At the ωB97M-V/C-PCM//B3LYP-D4 level, the aqueous cleavage of the Ge-Si bond of Ge(SiH3)(OH)2-SiH3 (a cluster model of SiGe) by water (helped by NH3) (3 further explicit waters, etchant at 1 mol/L, associative path) (remark: this method missed its lab check; the vibrations don't confirm a saddle) shows a Gibbs energy of the second transition state relative to the separated reactants (Ge-Si breaks, 25 °C) of 106.1 kJ/mol.
At the ωB97M-V/C-PCM//B3LYP-D4 level, the aqueous cleavage of the Ge-Ge bond of Ge(GeH3)(OH)2-GeH3 (a cluster model of germanium) by water (helped by F⁻) (3 additional explicit water molecules, 1 M etchant, direct pathway without adduct formation) (remark: this method missed its lab check; in ωB97M-V/SMD it lies below a neighboring minimum, so is no barrier from that side) shows a Gibbs energy of the second transition state relative to the separated reactants (H transfer, 25 °C) of 107.1 kJ/mol.